Calculated properties

* product complex (PC) for the abstraction MoCl4(g) + GeH3(g) → MoCl3(g) + GeH3Cl(g), quartet spin state: ωB97M-V//ωB97X-D3(BJ) (remark: not checked against measurements) H − H(separated reactants) at 298 K -115.5 kJ/mol
* gas-phase ligand exchange Ni(Me-amd)2 + BH3 → NiH(Me-amd) + BH2N(C(CH3)(NCH3))(CH3), Me-amd: N,N'-dimethylacetamidinate: PW6B95-D3(BJ) on a saddle from the learned potential OrbMol-v2 (remark: not checked against measurements; DFT didn't confirm this saddle) electronic energy of the step 2 of 2 transition state on the triplet surface relative to separated reactants -67.4 kJ/mol
* β-Ga2O3 (C2/m), Au on Ga's site, charge -1, spin 1/2, on the Ga site with 6 O at a mean 2.00 Å, about C1 symmetry, nucleus: Au with 5 O at 2.09 to 2.42 Å, part of the defect and with the most spin: HSE06 (remark: transition-metal guests' couplings missed their lab check; the orbital term is left out, and may be large) ¹⁹⁷Au Fermi contact term a_iso -192 MHz, b(¹⁹⁷Au) (A∥ = A_iso + 2b) -26.7 MHz
* reactant complex of the gas-phase ligand exchange Cu(acac)2 + Al(CH3)3 → Cu(acac)(CH3) + Al(acac)(CH3)2, doublet; acac: acetylacetonate: ωB97X-D3(BJ) Cu–O distance (bond broken in the reaction) 1.96 Å, Mayer bond order (MBO) of the Cu–O bond cleaved during the reaction 0.95, Al–C distance (bond broken in the reaction) 2.00 Å, Mayer bond order (MBO) of the Al–C bond cleaved during the reaction 0.97, d(Cu–C) for the bond formed by the reaction 2.70 Å, Mayer bond order for the copper–carbon bond established in the course of the reaction 0.09
* m-ZrO2, Sr–Nb defect pair (SrZr–NbZr), charge -1, atom: Nb with 7 O at 1.84 to 2.26 Å, part of the defect: HSE06 ΔSCF on r²SCAN geometries (remark: such values missed their lab check, which had only other elements) ΔEB(Nb 3d) relative to Nb_Zr (q = +1) -0.55 eV
* heavily Mg-doped GaAlAs2 (P-4m2) with 3.12% substitution on the Ga sublattice (3.4×10²⁰ cm⁻³), chemically ordered alloy, periodic neutral impurities, r2SCAN lattice of the undoped host, spin-orbit coupling neglected: r2SCAN (remark: the same calculation in HSE06 missed its lab check) c-axis optical mass m*_opt (undoped host, rigid bands, same hole concentration) 0.465 m_e, m_opt,⊥c of the pristine host under rigid-band hole doping to the same carrier concentration 0.469 m_e
* Si2H6(ads) → SiH3SiH2(ads) + H(ads) on C54 TiSi2(111) (Si termination, C6H6 precoverage 1.7 nm⁻²), slab area 1.82 × 10⁻¹⁴ cm² per cell: r²SCAN+rVV10//rev-vdW-DF2 (remark: the same calculation in rev-vdW-DF2 missed its lab check on clean surfaces' barriers) reverse Ea relative to isolated adsorbed products 0.40 eV, ETS relative to the gas-phase reactant -0.58 eV
* reaction CoCp2(g) + 3 Al(C2H5)3(g) → CoAl(s) + 2 AlCp(g) + 6 C2H4(g) + 3 C2H6(g) + 3/2 H2(g): RPBE//rev-vdW-DF2 (remark: this method missed its lab check, putting depositions too far uphill) ΔE_elec of reaction 1.92 eV, Gibbs free energy of reaction at 200 °C and 1 bar partial pressure of each gas -3.77 eV, Gibbs free energy of reaction at 300 °C and 1 bar partial pressure of each gas -4.83 eV, Gibbs free energy of reaction at 400 °C and 1 bar partial pressure of each gas -5.86 eV
* bare cubic TaN(100), distorted, surface Ta atom (bonded to 5 N, and to Sn of the adsorbate; 0.6 Å below the adsorbate-free surface's top heavy atom) beside reacted SnCl4 (split into Cl2Sn (on Ta) and 2 × Cl (on Ta)), coverage 0.65 per nm²: PBEsol ΔSCF on r²SCAN+rVV10 geometries (remark: its lab check passed, but had no case like this; the thin slab distorts; the surface is metastable, as it has a lower form; the slab is probably too thin, so it may be 0.4 eV off; other products may be lower) ΔEB(Ta 4f7/2) relative to the substrate line -0.60 eV
* germanium-doped c-SrTiO3 (Pm-3m) (Ge on 12.5% of Ti sites, 2.1×10²¹ Ge atoms per cm³), neutral dopants in a periodic supercell, undoped r2SCAN lattice parameters, without SOC: r2SCAN (remark: not checked against measurements) free-carrier-to-dopant ratio n_free/N_dop (carriers in host bands) 0.00
* ScAl (Pm-3m, No. 221), vacancy-mediated migration of Cu, Sc-substitutional, in a pair with V_Sc, rich limits at Δμi = 0 or zero vacancy formation energy, whichever is reached first, without other compounds: r2SCAN (remark: this method missed its lab check; the whole cell distorts, so it may depend on the cell's size; may not be converged with the cell's size; an upper bound; diffusion in real samples may be far faster) activation energy of diffusion with equilibrium vacancies, Sc-rich 2.86 eV, activation energy of diffusion with equilibrium vacancies, Al-rich 1.87 eV
* gas-phase silylation reaction Cu(acac)2 + SiH2Cl2 ⟶ Cu(SiHCl2)(acac) + H(acac), Hacac: acetylacetone (enol), acac: acetylacetonate: r²SCAN-D4//ωB97X-D3(BJ) (remark: not checked against measurements) 298 K reaction enthalpy 105.2 kJ/mol
* Mo(110) surface with a 1/2 ML (2×1) oxygen overlayer in threefold sites, N atom (bonded to 2 C and Hf, and to Mo of the surface; one of 2 alike) of intact adsorbed Hf(NEtMe)4, coverage = 0.55/nm2: r²SCAN on r²SCAN+rVV10 geometries (remark: at best metastable, as a reacted form is lower) atoms-in-molecules (AIM) charge on N in the ground state -1.20 e, net Bader charge of the core-ionized nitrogen atom, core-hole charge included -1.18 e, screening electrons gained by the adsorbate with the core hole (Bader count, which overstates charge transfer) 0.51
* α-Al2O3 (R-3c), F on O's site next to Y on Al's site, charge +1, atom: F with 3 Al at 1.93 to 2.20 Å and 1 Y at 2.39 Å, part of the defect: r2SCAN QTAIM atomic charge of F in the ground state -0.92 e
* amorphous phase of In-Ga-Zn-O with 2:1:3 cation stoichiometry, Ga atom (with a share of the trapped electrons; neighbours O at 1.86, 1.88 and 1.94 Å; nearest metal Zn at 2.53 Å; 1.56 Å from the defect) at an O vacancy (charge 0; the missing O was bonded to 1 Ga and 3 Zn; nearest metals Ga at 1.6 Å, Zn at 1.7 Å, Zn at 1.9 Å, Zn at 2.4 Å and Zn at 3.4 Å): r2SCAN (remark: not checked against measurements; a learned potential made the glass; with the core hole its sign may differ) ΔEB(Ga 1s, initial state) with respect to the pristine-film Ga average 0.12 eV, initial-state contribution to the Ga 1s binding energy shift, referenced to the same atom with no defect present 0.31 eV
* gaseous SiF3(SH), name: trifluoro(sulfanyl)silane: binary-encounter-Bethe (BEB) theory on G0W0 levels//ωB97X-D3(BJ) (remark: not checked against measurements) total electron impact ionisation cross-section at 100 eV 9.06 Å², total electron impact ionisation cross-section at 200 eV 7.78 Å², total electron impact ionisation cross-section at 500 eV 4.89 Å², total electron impact ionisation cross-section at 1000 eV 3.05 Å²
* tungsten on the gallium site with added hydrogen near the interface of a-HfO2 on a-InGaZnO4, at a depth of 1.4 Å in amorphous InGaZnO4 from interface 1: TASK (remark: one site in one model; one charge is only metastable; the glass itself may hold the carrier; includes a wider rearrangement of the stack; not checked against measurements) Fermi level above the amorphous InGaZnO4 VBM at which charge states +2 and +1 have equal formation energy 3.33 eV, Fermi level above the amorphous InGaZnO4 VBM at which charge states +2 and 0 have equal formation energy 3.20 eV
* amorphous In-Ga-Zn oxide (In:Ga:Zn = 3:1:1), O atom (bonded to 4 In; 3.17 Å from the defect) at an O vacancy (charge +2; the missing O was bonded to 2 In and 1 Ga; nearest metals Ga at 2.1 Å, In at 2.2 Å, In at 2.3 Å, In at 3.1 Å and Zn at 3.4 Å): r2SCAN (remark: not checked against measurements; a learned potential made the glass; without the cell's charged background, about 0.2 eV higher per unit of positive charge; with the core hole its sign may differ) ΔEB(O 1s, initial state) with respect to the pristine-film O average 0.08 eV, initial-state contribution to the O 1s binding energy shift, referenced to the same atom with no defect present -0.04 eV
* F diffusion along the coincidence interface of Ru(0001) with Si-terminated 3C-SiC(111), matched at 4:3 surface cells, rotated by 30°, SiC strained by 1.4% and 1.4%: PBEsol (remark: the same calculation in r2SCAN missed its lab check; an idealized interface; not relaxed in its magnetic state) minimum activation energy over directions, referenced to bulk diffusion -0.45 eV, activation energy in the easiest direction minus the bulk value, plus the segregation energy -3.28 eV
* Ti(CH3)Cp2 adsorbed on Si/Ti-terminated Ti5Si3(0001): rev-vdW-DF2 (remark: this method missed its lab check; the program warned about an electronic state; an adsorbate's ring lies on the surface, and has nearly left its metal; some starts fell apart, so it may be short-lived) formation energy, ΔE_form, using solid Ti, CH4 gas and H2 gas as references 7.25 eV
* C-doped InSb (F-43m, 2.3×10²⁰ cm⁻³, 1.56% of Sb sites substituted), ordered neutral dopants, r2SCAN+rVV10 lattice parameters of the pristine host, spin-orbit coupling neglected: TASK on r²SCAN geometries (remark: not checked against measurements) free holes per dopant 1
* wurtzite BeO (P63mc), vacancy of Be next to a vacancy of Be, in its lowest form at each charge: HSE06 (remark: not checked against measurements) variation in defect formation energy with Fermi level at the top of the valence band, charge state -2, isotropic volume change of -1.5% 142 meV, variation in defect formation energy with Fermi level at the top of the valence band, charge state -2, isotropic volume change of +1.5% -158 meV, change in defect formation energy at -2% biaxial strain in the (001) plane for charge state -2, with the Fermi level at the VBM 140 meV, change in defect formation energy at +2% biaxial strain in the (001) plane for charge state -2, with the Fermi level at the VBM -531 meV, change in defect formation energy at -1% strain under uniaxial stress along [100] for charge state -2, most favorable orientation, Fermi level at the VBM 36 meV, change in defect formation energy at +1% strain under uniaxial stress along [100] for charge state -2, most favorable orientation, Fermi level at the VBM -104 meV
* orthorhombic antipolar Hf0.5Zr0.5O2 (space group No. 61, Pbca) containing germanium on 3.12% and titanium on 3.12% of its cation sites, σ = 0, single SQS configuration, Hf15Zr15GeTiO64: HSE06 on r²SCAN+rVV10 geometries (remark: not checked against measurements) total energy difference with respect to the polar Pca2_1 polymorph 7.1 meV per formula unit
* reaction AlCpI* → AlI* + (Cp)* on Al-terminated Ni2Al3(10-11): rev-vdW-DF2 (remark: this method puts whole depositions too far uphill) ΔE_rxn (species adsorbed separately) -0.55 eV
* initially bare (100) surface of MgO after O→S exchange of 8.5 per nm², periodic surface cell, 1.41 nm² in area: rev-vdW-DF2//r²SCAN+rVV10 (remark: a rebuilt layer, which a real surface needn't reach) surface-modification-induced change in vacuum level relative to the electrostatic potential at the slab center 1.39 eV
* gas-phase reaction Si(NH2)3(OCH3) + NH3 → Si(NH2)4 + CH3OH: r²SCAN-D4//ωB97X-D3(BJ) 298 K reaction enthalpy 49.3 kJ/mol
* bulk MnCl2 (R-3m), etch reaction MnCl2(s) + HBr(g) → MnClBr(g) + HCl(g): HSE06-D3(BJ)//r²SCAN+rVV10 (remark: only r2SCAN+rVV10 has a lab check's verdict) total reaction energy per atom removed 2.28 eV
* amorphous phase of In-Ga-Zn-O with 3:2:1 cation stoichiometry, In atom (bonded to 6 O; to 5 O without the defect; 3.08 Å from the defect) at interstitial H (charge -1; as a hydroxyl; nearest metals Zn at 2.2 Å, Zn at 2.4 Å, Zn at 2.5 Å, In at 3.0 Å and In at 3.1 Å): r2SCAN (remark: not checked against measurements; a learned potential made the glass; the structure isn't a minimum in HSE06; it may ionize in a larger cell; metals trap two of the electrons, and in HSE06 such forms are almost never as stable as charge +1; without the cell's charged background, about 0.2 eV higher per unit of positive charge; with the core hole its sign may differ) ΔEB(In 1s, initial state) with respect to the pristine-film In average -0.13 eV, initial-state contribution to the In 1s binding energy shift, referenced to the same atom with no defect present -0.08 eV
* tungsten at the coherent interface between Ir(111) and Ru(0001), one solute per 0.77 nm² of interface, lattice-matched at 1:1 surface cells with a 0° twist, mismatch strain of 0.5% and 0.5% taken up by Ru: PBEsol (remark: the same calculation in r2SCAN missed its lab check; an idealized interface, with no sites tried inside the Ru; the conductor would break within itself first) change in Griffith work of interfacial separation per solute atom (Rice-Wang, negative if embrittling), solute on the iridium fracture surface -0.47 eV
* α-cristobalite SiO2(101) with 4.9 single silanols per nm², C atom (in CHFeO2; bonded to H and 2 O) of the adsorbed product of the step O-Fe(C5H5)* + HCOOH → O-Fe(O2CH)* + CpH (earlier: FeCp2 binds at O-H and loses Cp as CpH), coverage 0.61 per nm²: r²SCAN ΔSCF on r²SCAN+rVV10 geometries (remark: its lab check passed, but had no case like this; the product may have lower forms; less sure, as electrons probably drifted into a level that the hole pulls down) binding energy Eb of the carbon 1s level with respect to the vacuum level of the surface without adsorbates (calibrated to one measured line) 294.18 eV
* 4H-SiC (P63mc, No. 186), Mg–Ga defect pair (MgSi–GaSi), 4H polytype, charge -1, spin 1, on the hexagonal site of Si and the quasi-cubic site of Si, about C1 symmetry, nucleus: Ga with 4 C at 1.98 to 1.99 Å, part of the defect, 1.98 Å from the atom with the most spin: DD-PBE0 on HSE06 geometries (remark: the ground state is unsure) CQ(⁶⁹Ga) 7.42 MHz, ∫(ρ↑ − ρ↓) dV over the atom's Voronoi cell 0.005 electrons
* single Sc atom on freestanding 1H-MoTe2 monolayer with an Te divacancy formed by removing the top and bottom Te atoms of one column, adatom binding site, substrate supercell of 61 atoms: HSE06+rVV10 on r²SCAN+rVV10 geometries highest occupied eigenvalue aligned to the electrostatic vacuum potential on the atom's side -4.93 eV, LUMO energy relative to the vacuum level on the atom's side -3.79 eV